* magnesium ruthenium cobalt carbide (MgRuCo$_2$C) (#123), +3% biaxial strain in the (001) plane: r2SCAN (remark: doubtful: the cell isn't fully relaxed) density of states within about 0.2 eV of the Fermi energy 0.692 states/eV per atom, spin polarization P close to the Fermi level -66.57 %, maximum spin magnetic moment on a single atom 1.334 Bohr magnetons, element-resolved orbital moment for the most magnetic element 0.056 Bohr magnetons, strain energy per atom 25.14 meV per atom, ⟨σ$_∥$⟩ (tension positive) 10.81 GPa
* NbPt3 (Pm-3m): PET-OMat-S (machine-learned potential) K$_0$ 247 GPa
* Ta$_3$W$_2$Mo$_3$ intermetallic (#71), +1.6% uniaxial strain along [010]: EAM (force field) V/N 16.6 A^3/atom
* barium zinc oxide (BaZn$_2$O$_3$) (#71), on the lattice of SrZn2O3: DD-RSH-CAM theoretical lowest direct band-gap energy E$_{dir}$ 5.048 eV
* AlW$_7$ intermetallic (#123): PET-OMat-S (machine-learned potential) G$_H$ 100.7 GPa, Hill Young's modulus E$_H$ 267.9 GPa, elastic stiffness coefficient c$_{11}$ 415.1 GPa, elastic stiffness coefficient c$_{12}$ 166.8 GPa, elastic stiffness coefficient c$_{13}$ 210.3 GPa, elastic stiffness coefficient c$_{33}$ 357.0 GPa
* 15R-CSi, -0.8% uniaxial strain along [1-100]: MEAM (force field) strain energy per atom 0.747 meV per atom, uniaxial stress (+ tensile, − compressive) -2.864 GPa
* Ge$_3$Mg$_2$S$_6$Zn (#10): PET-OMAD-S (machine-learned potential) formation enthalpy -0.72 eV atom⁻¹
* hafnium titanium silicide (Hf$_2$Ti$_2$Si$_3$) (#12): r2SCAN density of states within about 0.2 eV of the Fermi energy 0.565 states/eV per atom
* BaAl2ZrO6 (P4/mmm), at 20 GPa: optB88-vdW theoretical band-gap energy 1.86 eV
* BaCa$_2$Si$_4$SrZn$_4$ (#12): r2SCAN (remark: doubtful) density of states within about 0.4 eV of the Fermi energy 0.209 states/eV per atom
* PdGa6 (P4/mmm): WC density of states within about 0.2 eV of the Fermi energy 0.335 states/eV per atom
* AlGaP2Te4Se4 (P1), +1% uniaxial strain along [100]: TASK (remark: doubtful) m$_h$* (harmonic average over directions) 0.793 m_0